DFT results

Task: estimate the DD-RSH-CAM result for KSmTe2 [R-3m] (remark: 4f levels left out).
Answer: calculated DD-RSH-CAM E<sub>g</sub>(min. direct) − E<sub>g</sub>(fundamental) 0.92 eV

Q: What does DD-RSH-CAM with spin-orbit coupling give for CdInGaTe<sub>4</sub> [I-4]?
A: The calculated DD-RSH-CAM E<sub>g</sub>(min. direct) − E<sub>g</sub>(fundamental) is 0.00 eV.

Task: estimate the DD-RSH-CAM with spin-orbit coupling result for LuOI [P4/nmm].
Answer: calculated DD-RSH-CAM E<sub>g</sub>(min. direct) − E<sub>g</sub>(fundamental) 0.21 eV

Task: estimate the DD-RSH-CAM with spin-orbit coupling result for Na<sub>2</sub>SbAsSe<sub>4</sub> [C2].
Answer: calculated DD-RSH-CAM E<sub>g</sub>(min. direct) − E<sub>g</sub>(fundamental) 0.17 eV

Task: estimate the DD-RSH-CAM with spin-orbit coupling result for Cd<sub>2</sub>O(OH)<sub>2</sub> [P-3m1].
Answer: calculated DD-RSH-CAM E<sub>g</sub>(min. direct) − E<sub>g</sub>(fundamental) 0.00 eV

Q: What does DD-RSH-CAM with spin-orbit coupling give for KNaTeO3 [R3c]?
A: The calculated DD-RSH-CAM E<sub>g</sub>(min. direct) − E<sub>g</sub>(fundamental) is 0.12 eV.

Task: estimate the DD-RSH-CAM with spin-orbit coupling result for SrSnSiS<sub>4</sub> [Ama2].
Answer: calculated DD-RSH-CAM E<sub>g</sub>(min. direct) − E<sub>g</sub>(fundamental) 0.16 eV

Task: estimate the DD-RSH-CAM with spin-orbit coupling result for CdGaSbS4 [I-4].
Answer: calculated DD-RSH-CAM E<sub>g</sub>(min. direct) − E<sub>g</sub>(fundamental) 0.33 eV

Task: estimate the DD-RSH-CAM with spin-orbit coupling result for Cs2Sr2BiAs [P4mm].
Answer: calculated DD-RSH-CAM E<sub>g</sub>(min. direct) − E<sub>g</sub>(fundamental) 0.00 eV

Q: What does DD-RSH-CAM with spin-orbit coupling give for ZnBr<sub>3</sub>Cl [C2/c]?
A: The calculated DD-RSH-CAM E<sub>g</sub>(min. direct) − E<sub>g</sub>(fundamental) is 0.00 eV.

Task: estimate the DD-RSH-CAM with spin-orbit coupling result for wurtzite GaSb [P63mc].
Answer: calculated DD-RSH-CAM E<sub>g</sub>(min. direct) − E<sub>g</sub>(fundamental) 0.00 eV

Q: What does DD-RSH-CAM with spin-orbit coupling give for SiAsCl<sub>2</sub> [C2/m]?
A: The calculated DD-RSH-CAM E<sub>g</sub>(min. direct) − E<sub>g</sub>(fundamental) is 0.14 eV.

Task: estimate the DD-RSH-CAM with spin-orbit coupling result for Cs<sub>2</sub>LaYS<sub>4</sub> [R-3m].
Answer: calculated DD-RSH-CAM E<sub>g</sub>(min. direct) − E<sub>g</sub>(fundamental) 0.35 eV

Task: estimate the DD-RSH-CAM with spin-orbit coupling result for Ge<sub>2</sub>P<sub>2</sub>S<sub>6</sub> [C2/m].
Answer: calculated DD-RSH-CAM E<sub>g</sub>(min. direct) − E<sub>g</sub>(fundamental) 0.50 eV

Task: estimate the DD-RSH-CAM with spin-orbit coupling result for InSiHS [Pmn2<sub>1</sub>].
Answer: calculated DD-RSH-CAM E<sub>g</sub>(min. direct) − E<sub>g</sub>(fundamental) 0.00 eV

Task: estimate the DD-RSH-CAM with spin-orbit coupling result for Rb<sub>2</sub>H<sub>2</sub>TeSe [Pm].
Answer: calculated DD-RSH-CAM E<sub>g</sub>(min. direct) − E<sub>g</sub>(fundamental) 0.00 eV

Task: estimate the DD-RSH-CAM with spin-orbit coupling result for Rb<sub>2</sub>TlIBr<sub>2</sub> [P-3m1].
Answer: calculated DD-RSH-CAM E<sub>g</sub>(min. direct) − E<sub>g</sub>(fundamental) 0.00 eV

Q: What does DD-RSH-CAM with spin-orbit coupling give for NaZnP [P4/nmm]?
A: The calculated DD-RSH-CAM E<sub>g</sub>(min. direct) − E<sub>g</sub>(fundamental) is 0.00 eV.

Q: What does DD-RSH-CAM with spin-orbit coupling give for BaAg<sub>2</sub>Te<sub>2</sub> [P-3m1]?
A: The calculated DD-RSH-CAM E<sub>g</sub>(min. direct) − E<sub>g</sub>(fundamental) is 0.00 eV.

Task: estimate the DD-RSH-CAM with spin-orbit coupling result for InTeI [P3m1].
Answer: calculated DD-RSH-CAM E<sub>g</sub>(min. direct) − E<sub>g</sub>(fundamental) 0.00 eV

Q: What does DD-RSH-CAM with spin-orbit coupling give for NaH<sub>2</sub>S(SeH) [Pmc2<sub>1</sub>]?
A: The calculated DD-RSH-CAM E<sub>g</sub>(min. direct) − E<sub>g</sub>(fundamental) is 0.00 eV.

Task: estimate the DD-RSH-CAM with spin-orbit coupling result for CsAgH<sub>2</sub> [P4/mmm].
Answer: calculated DD-RSH-CAM E<sub>g</sub>(min. direct) − E<sub>g</sub>(fundamental) 1.04 eV

Q: What does DD-RSH-CAM with spin-orbit coupling give for defect chalcopyrite CdIn2Te4 [I-4]?
A: The calculated DD-RSH-CAM E<sub>g</sub>(min. direct) − E<sub>g</sub>(fundamental) is 0.00 eV.

Task: estimate the DD-RSH-CAM with spin-orbit coupling result for chalcopyrite ZnGeAs2 [I-42d].
Answer: calculated DD-RSH-CAM E<sub>g</sub>(min. direct) − E<sub>g</sub>(fundamental) 0.00 eV